Calculated properties

gas-phase dissociative electron attachment e⁻ + nOctSH → CH3CH2CH2CH2CH2CH2CH2CH2⁻ + SH, parent molecule: 1-octanethiol by B2GP-PLYP-D3(BJ)//ωB97X-D3(BJ) (remark: not checked against measurements) → 0 K thermochemical threshold energy 3.13 eV
the gas-phase dissociative electron attachment e⁻ + InMe(NHtBu) → In(NHtBu)⁻ + CH3 by B2GP-PLYP-D3(BJ)//ωB97X-D3(BJ) (remark: not checked against measurements) → 0 K thermochemical threshold energy 0.63 eV
production of OH⁻ plus GaCl2 by dissociative attachment of a free electron to vapor-phase GaCl2(OH) by PBE0-D3(BJ)//ωB97X-D3(BJ) (remark: not checked against measurements) → 0 K thermochemical threshold energy 2.48 eV
gas-phase ion-pair formation e⁻ + BCl2(NEtMe) → BCl(NEtMe)⁺ + Cl⁻ + e⁻ by r²SCAN-D4//ωB97X-D3(BJ) (remark: not checked against measurements) → 0 K thermochemical threshold energy 7.81 eV
gas-phase ion-pair formation e⁻ + MoO2(OEt) → MoO2⁻ + OEt⁺ (rearranged) + e⁻ by ωB97M-V//ωB97X-D3(BJ) (remark: not checked against measurements) → 0 K thermochemical threshold energy 8.58 eV
reaction Mo(C4H6)(CO)(g) + e⁻ → Mo(C4H6)(g) + CO⁺(g) + 2e⁻, ligand: butadiene by r²SCAN-D4//ωB97X-D3(BJ) (remark: not checked against measurements; a ground state's spin is unsure) → 0 K thermochemical threshold energy 16.22 eV
gas-phase dissociative electron attachment e⁻ + InMe2(CF3) → InMe2 + CF3⁻ by B2GP-PLYP-D3(BJ)//ωB97X-D3(BJ) (remark: not checked against measurements) → 0 K thermochemical threshold energy 1.09 eV
neutral THF loss from gaseous SiH2(thf) upon electron attachment to give SiH2⁻, thf: tetrahydrofuran by PBE0-D3(BJ)//ωB97X-D3(BJ) (remark: not checked against measurements) → 0 K thermochemical threshold energy -0.25 eV
F⁺ fragment ion production via e⁻ + SnH2F2 → SnH2F + F⁺ + 2e⁻ in the gas phase by B2GP-PLYP-D3(BJ)//ωB97X-D3(BJ) (remark: not checked against measurements) → 0 K thermochemical threshold energy 22.39 eV
gas-phase dissociative electron attachment e⁻ + Se(SiMe3)F → SeF⁻ + SiMe3 by r²SCAN-D4//ωB97X-D3(BJ) (remark: not checked against measurements) → 0 K thermochemical threshold energy 1.08 eV
gas-phase negative ion formation via e⁻ + GaH3(AsH3) → GaH2(AsH3) + H⁻ by B2GP-PLYP-D3(BJ)//ωB97X-D3(BJ) (remark: not checked against measurements) → 0 K thermochemical threshold energy 2.87 eV
gas-phase negative ion formation via e⁻ + TaCl4(OSiH3) → TaCl3(OSiH3) + Cl⁻ by r²SCAN-D4//ωB97X-D3(BJ) (remark: not checked against measurements) → 0 K thermochemical threshold energy 0.42 eV
gas-phase ion-pair formation e⁻ + toluene → C7H7⁺ (SMILES Cc1[c]cccc1) + H⁻ + e⁻ by PBE0-D3(BJ)//ωB97X-D3(BJ) (remark: not checked against measurements) → 0 K thermochemical threshold energy 12.04 eV
gas-phase dissociative ionization e⁻ + GaMe(NH3) → Ga(NH3) + CH3⁺ + 2 e⁻ by PBE0-D3(BJ)//ωB97X-D3(BJ) (remark: not checked against measurements) → 0 K thermochemical threshold energy 12.53 eV
electron-impact fragmentation of ZrH2Cl2 gas into the cation ZrHCl2⁺ and the atomic anion H⁻ by ωB97M-V//ωB97X-D3(BJ) (remark: not checked against measurements) → 0 K thermochemical threshold energy 9.89 eV
gas-phase dissociative ionization e⁻ + Ge(OEt)4 → Ge(OEt)3 + OEt⁺ (rearranged) + 2 e⁻ by PBE0-D3(BJ)//ωB97X-D3(BJ) (remark: not checked against measurements) → 0 K thermochemical threshold energy 10.06 eV